Computed values

With HSE06+D3, we obtain for cubic CdZn3Te4 (cadmium zinc telluride) (P-43m, cubic) a V/N of 29.0 A^3/atom.
Calculations on orthorhombic In4AsP3 (Amm2, orthorhombic) with HSE06 yield a V/N of 26.4 A^3/atom.